Simulation summary

| Crystal | Symmetry | Case | Theory | Result |
|---|---|---|---|---|
| Ra2TlTaO6 | Fm-3m | - | HSE06 | volume 15.3 Å³/atom |
| BSiGeP | P-4 | - | PBEsol | volume 15.9 Å³/atom |
| GaAlNAs | Pmn2_1 | - | SCAN | density of states within about 0.4 eV of the Fermi level 0.041 states/eV per atom |
| Sc2PdSi2 | - | (100) film, about 13 Å thick (on the ordered crystal's own axes) | MS1 | density of states within about 0.2 eV of the Fermi level 0.567 states/eV per atom |